Calculated properties

When rhombohedral BaBi<sub>2</sub>Mg<sub>2</sub>O<sub>8</sub> (space group #148) is calculated with DD-RSH-CAM+SOC, the calculated bandgap is 3.81 eV.

We ran LDA (VWN)+SOC on orthorhombic Ir<sub>2</sub>Ta (space group #63) and found that its calculated bandgap is 0.00 eV.

When trigonal AlIn<sub>5</sub>N<sub>3</sub>P<sub>3</sub> (space group #156) is calculated with r2SCAN+SOC, the calculated bandgap is 0.00 eV.

When trigonal N<sub>2</sub>TaV (space group #157) (using the TaNbN<sub>2</sub> cell parameters) is calculated with DFT-LDA, the calculated bandgap is 0.00 eV.

We ran HSE06 hybrid DFT on AgAlSnS4 (space group I-4) (on the lattice of AgAlSnSe4) and found that its calculated bandgap is 2.46 eV.

When InGa3AlN5 (space group R3m) (-0.8% biaxial strain in the (0001) plane) is calculated with HISS, the calculated bandgap is 2.85 eV.

We ran r2SCAN meta-GGA on monoclinic lanthanum orthotantalate (space group #15) and found that its calculated bandgap is 4.63 eV.

When orthorhombic CdPtRh<sub>2</sub> (space group #65) (using the PtRh<sub>2</sub>Zn cell parameters) is calculated with HSE06 hybrid DFT, the calculated bandgap is 0.00 eV.

We ran DFT (PBEsol) on cubic InMgNiRh (space group #216) and found that its calculated bandgap is 0.00 eV.

When Ga0.8Al0.2N (alloy, P63mc) is measured, the optical gap is 3.88 eV (film, n-type, on sapphire, from transmission cut-off near 320 nm, nominal composition, optical transmission). When tetragonal ordered Ga<sub>0.8</sub>Al<sub>0.2</sub>N (space group #119) (external pressure of 2 GPa) is calculated with mBJ, the calculated bandgap is 3.29 eV.

We ran DFT (PBEsol) on monoclinic HfO<sub>4</sub>Sn (space group #13) and found that its calculated bandgap is 3.36 eV.

When tetragonal ordered Ga<sub>0.2</sub>Al<sub>0.8</sub>P (space group #82) is calculated with r2SCAN meta-GGA, the calculated bandgap is 1.92 eV.